Simulation summary

hexagonal Pd$_{2}$Ge(10$\bar{1}$0) grown on rhombohedral Pt$_{3}$Te$_{4}$(0001), coincidence cell 2 was studied in r²SCAN+rVV10, where its shortest nearest-neighbour distance across the interface equals 2.61 Å and its contact potential difference Φ(Pd$_{2}$Ge) − Φ(Pt$_{3}$Te$_{4}$) equals -0.0853 eV.
Within r²SCAN+rVV10, Fm-3m Pt(111) on P63/m Si3N4(0001) is found to have a shortest nearest-neighbour distance across the interface of 2.07 Å and an interface dipole potential of 0.0636 eV.
hexagonal tantalum diboride (0001) grown on half-Heusler VFeSb(110) was studied in r²SCAN+rVV10, where its shortest nearest-neighbour distance across the interface equals 2.45 Å and its interface dipole potential equals 0.902 eV.
R-3c Zr3O(0001) on Pmc21 AlGaN2(100) [wurtzite (11-20)] was studied in r²SCAN+rVV10, where its shortest nearest-neighbour distance across the interface equals 2.25 Å and its interface dipole potential equals 0.122 eV.
Within r²SCAN+rVV10, cubic silicon(111) grown on tetragonal silver gallium selenide (110) is found to have a shortest nearest-neighbour distance across the interface of 2.31 Å.
hexagonal titanium(10$\bar{1}$1) grown on triclinic CaGe$_{2}$O$_{5}$(10$\bar{1}$) was studied in r²SCAN+rVV10, where its shortest nearest-neighbour distance across the interface equals 1.88 Å and its interface dipole potential equals -1.32 eV.
rutile iridium oxide (100) grown on rhombohedral Sb$_{2}$TeSe$_{2}$(0001) was studied in r²SCAN+rVV10, where its shortest nearest-neighbour distance across the interface equals 2.01 Å.
bcc sodium(100) grown on cubic germanium telluride (100) was studied in r²SCAN+rVV10, where its shortest nearest-neighbour distance across the interface equals 3.09 Å and its interface dipole potential equals -1.29 eV.
hexagonal thulium(0001) grown on cubic indium phosphide (110) was studied in r²SCAN+rVV10, where its shortest nearest-neighbour distance across the interface equals 2.61 Å and its interface dipole potential equals -0.841 eV.
monoclinic tantalum diarsenide (100) grown on orthorhombic yttrium fluoride (101) was studied in r²SCAN+rVV10, where its shortest nearest-neighbour distance across the interface equals 2.08 Å and its interface dipole potential equals 0.348 eV.
α-Al(110) grown on enargite Cu$_{3}$AsS$_{4}$(010) was studied in r²SCAN+rVV10, where its shortest nearest-neighbour distance across the interface equals 2.21 Å and its interface dipole potential equals -0.916 eV.
hexagonal carbon(0001) grown on palmierite-type Ba$_{3}$P$_{2}$O$_{8}$(0001) was studied in r²SCAN+rVV10, where its shortest nearest-neighbour distance across the interface equals 3.18 Å and its interface dipole potential equals 0.0167 eV.
Within r²SCAN+rVV10, orthorhombic LaRh(010) grown on cubic boron nitride (100) is found to have a shortest nearest-neighbour distance across the interface of 2.02 Å and an interface dipole potential of -1.53 eV.
Within r²SCAN+rVV10, I41/amd WB(001) on Pnma NiSi(111) is found to have a shortest nearest-neighbour distance across the interface of 1.93 Å.
Within r²SCAN+rVV10, bcc niobium(110) grown on hexagonal Al$_{5}$C$_{3}$N(0001) is found to have a shortest nearest-neighbour distance across the interface of 2.40 Å and an interface dipole potential of 1.40 eV.
Within r²SCAN+rVV10, face-centered cubic silver(110) grown on cubic cadmium selenide (110), coincidence cell 3 is found to have a shortest nearest-neighbour distance across the interface of 2.53 Å and an interface dipole potential of -0.705 eV.